At the r2SCAN with HSE06 band edges level, a Ba-site vacancy in ordered Ba1.5Ca0.5Si (Ibam, No. 72) (4a position (0, 0, 0.25), optimal growth conditions for forming this defect) (remark: further charges may be stable) shows a formation energy at the VBM for charge state +2 of 1.99 eV, a formation energy at the VBM for charge state -1 of 1.72 eV and a formation energy at the VBM for charge state -2 of 1.81 eV. According to DFT-r2SCAN, the (100) surface of InV3O9 (C2/c) (ending in half a plane of In over O, from the bulk band edges) has an ionization potential (IP) of 8.37 eV. According to r2SCAN+rVV10, the (101) face of AgCuPSe4 (I-4, No. 82) (Se-terminated, with Ag beneath and, on the other side, Se-terminated, with Cu beneath) has an average surface energy of the two slab faces of 0.32 J/m2 and an average of the principal surface stresses (mean of both faces, tension positive) of -0.1 N/m. According to DFT-r2SCAN, the (0001) face of Sc3ZrSn2C2 (P3m1, No. 156) (Sn-terminated, with Zr beneath) has a work function Φ of 5.12 eV. According to r2SCAN+rVV10 with HSE06 band edges, a F atom occupying a Te lattice site in wurtzite CdTe (P6_3mc, No. 186) has a ZPL for capture of a valence-band hole (initial charge state -1) of 0.81 eV, a relaxation energy for hole capture in charge state -1 of 0.40 eV, a mean energy of the phonons coupled to hole capture by a centre of charge -1 of 15 meV, a lower-bound estimate of the Huang–Rhys parameter S for hole trapping in charge state -1 of 27.1, a ΔEb (classical, nonradiative hole capture, q = -1) of 0.11 eV and an emission peak energy for radiative hole capture in charge state -1 of 0.42 eV. At the DD-RSH-CAM level, interstitial H in BaMg5Bi4 (P-3m1) shows a (1+/1−) level relative to the valence band maximum of 0.42 eV and a (1+/1−) level's depth below the conduction band minimum of 0.13 eV. According to DFT-r2SCAN, the (100) face of Li2PtIn (F-43m, No. 216) (terminated by half a layer of LiIn, with LiPt beneath) has a work function Φ of 3.43 eV. At the r2SCAN with HSE06 band edges level, an O-site vacancy in Sr2RhTaO6 (I4/m, No. 87) (site multiplicity 8, Wyckoff letter h, frac. coords 0.22 0.29 0) (remark: further charges may be stable) shows a (2+/1+) level relative to the valence band maximum of 0.69 eV, a (2+/1+) level's depth below the conduction band minimum of 2.33 eV, a (1+/0) level relative to the valence band maximum of 1.38 eV and a (1+/0) level's depth below the conduction band minimum of 1.64 eV. According to r2SCAN+rVV10 with HSE06 band edges, a Mg-site vacancy in Mg4SnSe6 (Cc, No. 9) (4a position (0.15, 0.38, 0.48), optimal growth conditions for forming this defect) (remark: further charges may be stable) has a formation energy ΔEf with the Fermi level at the center of the bandgap of 1.08 eV. According to r2SCAN+rVV10, Sr6GaN (C2/m) has an exfoliation energy (E_exf) of 48.9 meV/Å^2, an exfoliation energy of 317 meV per atom, a density of states D(EF) of the free-standing layer of 0.67 per eV per atom, a monolayer WF of 2.84 eV and a net magnetisation M of the isolated layer of 0.67 μB per formula unit. According to DFT-r2SCAN, the (0001) face of SrAl2Ge2 (P-3m1, No. 164) (terminated by half a layer of Sr, with Ge beneath) has a direction-averaged surface stress (tensile positive) of 0.2 N/m. According to r2SCAN with HSE06 band edges, a N atom occupying a S lattice site in KBi2CuS4 (Cmc2_1, No. 36) (site 4a: 0 0.27 0.64) (remark: further charges may be stable) has a full width at half maximum of the emission band at room temperature for electron capture at charge 0 of 0.37 eV.